Computed values

Task: estimate the DFT-PBEsol result for the (11-20) surface plane of Si2TaTi in P-6m2 (5.8 Å thick film).
Answer: γ_surf 2.09 J/m2

Q: What does PET-MAD-S 1.6 (machine-learned potential) give for the (110) surface plane of F2NaRb in P4/mmm (5.3 Å thick film)?
A: The γ_surf is 0.10 J/m2.

Q: What does WC give for the (010) surface plane of C2HfNb in Pmmn (6.9 Å thick film) (remark: doubtful: it includes the strain energy of another functional's geometry)?
A: The γ_surf is 1.86 J/m2.

Task: estimate the PET-OMat-S (machine-learned potential) result for the (11-20) surface plane of AgAl in P-6m2 (8.9 Å thick film).
Answer: γ_surf 0.84 J/m2

Q: What does PBE+D3(BJ) give for the (010) surface of LiC in Immm (12.1 Å film) (remark: doubtful: it includes the strain energy of another functional's geometry)?
A: The γ_surf is 1.11 J/m2.

Task: estimate the PET-OMat-S (machine-learned potential) result for the (10-10) surface plane of CsTaTe3 in P63/mmc (20.7 Å thick film).
Answer: γ_surf 0.04 J/m2

Task: estimate the DFT (r2SCAN) result for the (001) surface plane of cubic NiP2 (8.1 Å thick film) (remark: doubtful: it includes the strain energy of another functional's geometry).
Answer: γ_surf 1.22 J/m2

Task: estimate the DFT-PBE result for the (010) surface plane of GaIn2Sb3 in Imm2 (6.9 Å thick film).
Answer: γ_surf 0.41 J/m2

Q: What does LAK give for the (0001) surface plane of beta-N4Sn3 (3.5 Å thick film) (remark: doubtful: it includes the strain energy of another functional's geometry)?
A: The γ_surf is 1.02 J/m2.

Task: estimate the MACE-MPA-0 (machine-learned potential) result for the (11-20) surface plane of Ni2Sb2SrTi in R3m (6.5 Å thick film).
Answer: γ_surf 1.03 J/m2

Q: What does rSCAN give for the (11-20) surface plane of Al2AsP in P3m1 (9.8 Å thick film) (remark: doubtful: it includes the strain energy of another functional's geometry)?
A: The γ_surf is 0.83 J/m2.

Q: What does PBE+D3 give for the (100) surface plane of Cd2S2SeZn in I-4m2 (6.1 Å thick film) (remark: doubtful: it includes the strain energy of another functional's geometry)?
A: The γ_surf is 0.57 J/m2.